Calculated properties

* Al2SbAs (I-42d, tetragonal): Boltzmann equation in r²SCAN+rVV10 ratio of the best direction's lattice thermal conductivity to the worst's at 300 K by the Boltzmann equation in r2SCAN 1.08, lattice thermal conductivity in its worst direction at 300 K by the Boltzmann equation in r2SCAN 39.38 W/(m K), mean width of the phonons, as a share of their frequency, in r2SCAN with dispersion forces at 300 K 0.2 %, mean lattice thermal conductivity at 300 K by the Boltzmann equation in r2SCAN 41.46 W/(m K)
* pyrochlore Y2Mn2O7: Boltzmann equation in r²SCAN (remark: without scattering by spins) ratio of the best direction's lattice thermal conductivity to the worst's at 300 K by the Boltzmann equation in r2SCAN 1.00, lattice thermal conductivity in its worst direction at 300 K by the Boltzmann equation in r2SCAN 5.23 W/(m K), mean lattice thermal conductivity in r2SCAN at 300 K 5.23 W/(m K)
* stannite-type Cu2HgGeTe4: Boltzmann equation in r²SCAN (remark: without scattering by electrons) ratio of the best direction's lattice thermal conductivity to the worst's at 300 K by the Boltzmann equation in r2SCAN 1.27, lattice thermal conductivity in its worst direction at 300 K by the Boltzmann equation in r2SCAN 2.22 W/(m K), mean lattice thermal conductivity at 300 K by the Boltzmann equation in r2SCAN 2.62 W/(m K), mean lattice thermal conductivity in r2SCAN at 300 K in grains of 20 nm 0.877 W/(m K)
* Eu2AsI (R-3m): Boltzmann equation in r²SCAN (remark: without scattering by electrons or spins) ratio of the best direction's lattice thermal conductivity to the worst's at 300 K by the Boltzmann equation in r2SCAN 1.96, lattice thermal conductivity in its worst direction at 300 K by the Boltzmann equation in r2SCAN 1.94 W/(m K), mean lattice thermal conductivity at 300 K by the Boltzmann equation in r2SCAN 3.18 W/(m K)
* Gd6WO12 (R-3, rhombohedral): Boltzmann equation in r²SCAN (remark: without scattering by spins) ratio of the best direction's lattice thermal conductivity to the worst's at 300 K by the Boltzmann equation in r2SCAN 1.28, lattice thermal conductivity in its worst direction at 300 K by the Boltzmann equation in r2SCAN 3.64 W/(m K), mean lattice thermal conductivity at 300 K by the Boltzmann equation in r2SCAN 3.98 W/(m K), mean lattice thermal conductivity in r2SCAN at 300 K in grains of 50 nm 2.3 W/(m K)
* MgCd2ZnS4 (I-4, tetragonal): Boltzmann equation in r²SCAN+rVV10 ratio of the best direction's lattice thermal conductivity to the worst's at 300 K by the Boltzmann equation in r2SCAN 1.07, lattice thermal conductivity in its worst direction at 300 K by the Boltzmann equation in r2SCAN 7.70 W/(m K), mean width of the phonons, as a share of their frequency, in r2SCAN with dispersion forces at 300 K 1.4 %, mean lattice thermal conductivity at 300 K by the Boltzmann equation in r2SCAN 8.06 W/(m K)
* Y5AuSe4 (I4/m, tetragonal): Boltzmann equation in r²SCAN+rVV10 (remark: without scattering by electrons; metallic, and in good metals electrons carry most of the heat; the lattice part leaves out scattering by electrons, so may be too high) ratio of the best direction's lattice thermal conductivity to the worst's at 300 K by the Boltzmann equation in r2SCAN 1.48, lattice thermal conductivity in its worst direction at 300 K by the Boltzmann equation in r2SCAN 12.65 W/(m K), mean lattice thermal conductivity at 300 K by the Boltzmann equation in r2SCAN 14.67 W/(m K)
* monoclinic copper germanium sulfide: Boltzmann equation in r²SCAN ratio of the best direction's lattice thermal conductivity to the worst's at 300 K by the Boltzmann equation in r2SCAN 1.12, lattice thermal conductivity in its worst direction at 300 K by the Boltzmann equation in r2SCAN 5.69 W/(m K), mean width of the phonons, as a share of their frequency, in r2SCAN at 300 K 3.5 %, mean lattice thermal conductivity at 300 K by the Boltzmann equation in r2SCAN 6.01 W/(m K) [experimental value: thermal conductivity 1.2 W/(m K) (polycrystal, 298 K)]